First-principles data

Within PBEsol, the nickel thallium aluminum nitride Ni6TlAlN2 (P4/mmm) is found to have a bulk elastic modulus of 207 GPa.

Within r²SCAN+rVV10, Te2Se (C2) (remark: doubtful: it includes the strain energy of another functional's geometry) is found to have a ΔH_mix from the P3121 end members Se and Te of -18.48 meV/atom.

Within GFN1-xTB (tight binding), Bi3TeSe2 (P3m1) is found to have a bulk elastic modulus of 66 GPa.

Within PBEsol, the neutral point defect v_{Si} (6-fold site) in GeSi2N4 (Imma) (28-site supercell) is found to have a mean radial displacement of the defect's first coordination shell (positive outward) of 0.184 Å and a displacement d_max of the most displaced host atom of 0.265 Å.